Computed values

single Ta adatom on hydroxylated monoclinic HfO2(-111), with 2.3 terminal OH and 2.3 bridging OH per nm², surface reaction allowed / HSE06+D3(BJ)//r2SCAN+rVV10 (remark: the same calculation in r2SCAN+rVV10 missed its lab check; may include a change of the surface itself; it reacts with the surface, and a lower structure may well be missing) / binding energy against the free atom (positive if bound): 3.96 eV